First-principles data

[HISS] GdPd2SiGe in Cmcm: density of states N(E) averaged over approximately EF ± 0.4 eV = 0.342 states/eV per atom, spin polarisation of the electronic states near the Fermi level = -5.25 %, largest local magnetic moment (spin contribution) = 7.117 Bohr magnetons, mixing enthalpy with respect to I4/mmm GdPd2Si2 and I4/mmm GdPd2Ge2 = -4.983 meV/atom